Computed values

We ran DFT-r2SCAN on intermetallic Nb2Pd4Pt (#12) and found that its absorption cross section per unit volume of a small sphere in water from 400 to 700 nm is 7.4 μm²/μm³ and its absorption cross section per unit volume of a small sphere in water from 700 to 1350 nm is 3.6 μm²/μm³.
When Ti4CuZnC2 (P-6m2) is calculated with DFT-r2SCAN, the imaginary part of the interband dielectric function at 0.5 eV is 74, the imaginary part of the interband dielectric function at 0.75 eV is 63, the imaginary part of the interband dielectric function at 1 eV is 35, the imaginary part of the interband dielectric function at 1.25 eV is 24, the imaginary part of the interband dielectric function at 1.5 eV is 14 and the imaginary part of the interband dielectric function at 2 eV is 11.
When C14H28N12O10 (P-1) is calculated with r2SCAN+rVV10, the E_hull is 69 meV atom⁻¹, the cohesive energy Ec is 4.59 eV/atom and the crystal density is 1.71 g/cm3.
We ran r2SCAN+rVV10 on tungstyl chloride (#26) and found that its electron effective mass along [001] is 0.36 m0 and its effective electron mass in the b direction is 0.83 m0.
When KBePuSe3 (P21/m) is calculated with r2SCAN+rVV10, the atomic volume is 27.8 Å³ per atom.
We ran r2SCAN+rVV10 on the thallium rhenium bromide Tl2ReBr6 (#2) and found that its DOS effective mass m*_DOS (holes) is 5.5 m0, its effective density of states at the valence band edge at 300 K is 3.2e+20 cm⁻³ and its splitting between the top valence band and the next same-spin band is 0.00 eV.
We ran DFT-r2SCAN on intermetallic Hf2FeIr9 (#123) and found that its magnetization is 0.20 T and its spin polarisation P(EF) is 21 %.
We ran DFT-r2SCAN on intermetallic Pd5GaAl2 (#55) and found that its mean Bader effective charge QB of Pd is -0.84 e, its mean Bader effective charge QB of Ga is 0.61 e and its mean Bader effective charge QB of Al is 1.78 e.
When the vanadium iridium antimonide V6IrSb (#200) is calculated with DFT-r2SCAN, the atomic volume is 14.2 Å³ per atom.
We ran DFT-r2SCAN on the terbium platinum aluminum silicide Tb2PtAl6Si4 (#166) and found that its Si 3p PDOS per atom integrated over occupied states is 3.2 and its Si 3p-band center vs. EF (occupied states) is -3.30 eV.
We ran r2SCAN+U on the copper manganese fluoride CuMnF6 (#2) and found that its Vzz(Cu) is 30.7 ×10²¹ V/m², its EFG asymmetry parameter η at the Cu site is 0.03, its magnitude of e²qQ/h at the Cu site is 163 MHz, its highest Cu NQR frequency is 81.6 MHz, its Vzz(Mn) is 3.79 ×10²¹ V/m² and its EFG asymmetry parameter η at the Mn site is 0.07.
When intermetallic MoPd4Pt (#10) is calculated with DFT-r2SCAN, the Mo–Pd nearest-neighbor distance is 2.70 Å, the dNN(Pd–Pd) is 2.73 Å and the Pd–Pt nearest-neighbor distance is 2.73 Å.